First-principles data

r2SCAN+U+rVV10 shifted to the HSE06 gap run on orthorhombic Tl2VBrCl5 (Imm2) finished: na(589 nm) = 2.54, refractive index along the b axis at 589 nm = 2.45, c-axis refractive index at 589 nm = 2.43